At the r2SCAN+U level, yttrium cobalt fluoride (Y2CoF8) (space group C2/m) shows a μ_0M of 0.24 T.
At the r2SCAN level, Zr2IrGa3 intermetallic (space group P63/mmc) shows a μ_0M of 0.17 T and a spin polarization at the Fermi level of 1 %.
According to r2SCAN, potassium thallium neptunium fluoride (KTl2NpF8) (space group I-4m2) has a μ_0M of 0.11 T.
At the r2SCAN+rVV10 level, potassium cerium chromium selenide (K2CeCrSe4) (space group P2/m) shows a μ_0M of 0.21 T and a spin polarization at the Fermi level of 100 %.